Calculated properties

Compound, System, Theory, Remark, Work function Φ of the uncoated substrate [eV]
bare Ni(111), "ordered monolayer of the carboxylic acid C3H6O2 (R-COOH → RCOO* + ½ H2, R = ethyl), 3.85 molecules per nm², 1 per cell", optB88-vdW on rev-vdW-DF2 geometries, not checked against measurements; noisy by about 0.05 eV, 5.39